Computed values

| compound | space group | theory | result |
|---|---|---|---|
| C1 Ni3 Zn1 | Pm-3m, cubic | r2SCAN | average volume per atom 10.4 Å^3/atom |
| N2 O1 Ti1 Zn2 | Cmc2_1, orthorhombic | HSE06 | calculated smallest direct band-gap energy Eg,dir 3.37 eV |
| K2 Mg1 Pd2 | P4/nmm, tetragonal | PBEsol | net magnetic moment μ 0.00 Bohr magnetons per atom |
| Bi1 O3 Rb1 | Pm-3m, cubic | anisotropic Eliashberg theory in PBEsol | superconducting transition temperature from anisotropic Eliashberg theory 13.6 K |
| Cs1 Na1 P2 Pd1 | Cmcm, orthorhombic | r2SCAN+rVV10 | calculated density 3.96 g/cm^3; energy above the lowest-energy combination of other phases 68 meV per atom; cohesive energy per atom 3.24 eV/atom |
| Ru3 Si5 Y2 | Ibam, orthorhombic | PBEsol, at 300 K with vibrations | vibrationally corrected PBEsol equilibrium volume at 300 K 16.09 Å^3/atom |
| ilmenite-type LiNbO3 | R-3 | an optimally tuned hybrid (PBE-based) | tuned fraction of short-range exact exchange 23.2 %; spread of the Wannier function used for tuning 1.09 Å² |
| La2 O3 S2 Ti1 | Cm, monoclinic | G0W0 with the Bethe-Salpeter equation (from r2SCAN) | lowest G₀W₀-BSE excitation energy at Q = 0 3.16 eV; calculated exciton binding energy Eb accounted for in the optical band gap 0.66 eV |